First-principles data

Calculations on Ba₂In₆Se₁₁ (space group P1) with r2SCAN+rVV10 yield a ΔHf of -1.0 eV atom⁻¹. With HSE, we obtain for CsLuO₂ (space group R3̄m) a ΔHf of -2.7 eV atom⁻¹. Calculations on Li₂Se₃Sn (space group P6₃22) with r2SCAN+rVV10 yield a ΔHf of -0.9 eV atom⁻¹. With GGA-PBE, we obtain for Ta2OsB2 (space group P4/mbm) a ΔHf of -0.6 eV atom⁻¹. With r²SCAN, we obtain for Li2PdO2 (space group Immm) a ΔHf of -1.5 eV atom⁻¹. Calculations on As₃KMg₄ (space group P4/mmm) with r2SCAN+rVV10 yield a ΔHf of -0.8 eV atom⁻¹. Calculations on C₄TaV₃ (space group Pm3̄m) with r²SCAN yield a ΔHf of -0.5 eV atom⁻¹. Calculations on CrMnPt₂ (space group P4/mmm) with r²SCAN yield a ΔHf of -0.6 eV atom⁻¹. With r2SCAN+rVV10, we obtain for CaO₅V₂ (space group Pmmn) a ΔHf of -3.0 eV atom⁻¹. With r2SCAN+rVV10, we obtain for AcB2Cl (space group I4/mmm) a ΔHf of -1.3 eV atom⁻¹. With r²SCAN, we obtain for Fe₃MnP₂Zr (space group Pmn2₁) a ΔHf of -0.6 eV atom⁻¹. Calculations on Cs2NaIrH6 (space group Fm-3m) with GGA-PBE yield a ΔHf of -0.3 eV atom⁻¹.